We ran binary-encounter-Bethe (BEB) theory on Hartree-Fock orbitals with an ωB97M-V threshold on gaseous ScMe (name: methylscandium) (remark: not checked against measurements; its ionization threshold is unsure; spin-contaminated) and found that its ionization rate constant K<sub>iz</sub> for Maxwellian electrons at T<sub>e</sub> = 2 eV is 2.4e-15 m³/s, its ionization rate constant K<sub>iz</sub> for Maxwellian electrons at T<sub>e</sub> = 3 eV is 9.2e-15 m³/s and its ionization rate constant K<sub>iz</sub> for Maxwellian electrons at T<sub>e</sub> = 5 eV is 3.2e-14 m³/s. We ran r2SCAN+rVV10 on rev-vdW-DF2 geometries on an ordered monolayer of the amine C12H27N (R-NH2 → RNH2*, R = dodecyl) on bare Ga<sub>2</sub>O<sub>3</sub>(010) in its β phase (Γ = 4.37 molecules nm⁻², 3/cell) (remark: not checked against measurements; the uncoated surface has a lower, rebuilt form; includes a rearrangement of the surface) and found that its monolayer formation energy per molecule from the uncoated substrate and the vapor (negative values favorable) is -2.59 eV. We ran r2SCAN on r2SCAN+rVV10 geometries on a C atom (bonded to 3 H and C) of intact adsorbed acetic acid on bare Pd(111) (coverage 0.95 per nm²) (remark: the hole is probably overscreened in this small cell; a charge-transfer final state, so the main line may lie higher) and found that its atoms-in-molecules (AIM) charge on C with the core vacancy present and its charge counted is -1.11 e and its extra electrons in the adsorbate's Bader volumes with the core hole relative to the ground state (overestimate of charge transfer) is 0.43. We ran DFT (r2SCAN) on vacancy-assisted La migration in Ni<sub>3</sub>Si (Pm-3m, #221) (substitutional on the Ni site, paired with V_Ni) (remark: not checked against measurements; an upper bound; activation energies built on it missed their lab check) and found that its 3D migration barrier is 2.64 eV and its energy of the highest solute–vacancy exchange transition state above the lowest-energy solute–vacancy pair is 2.49 eV.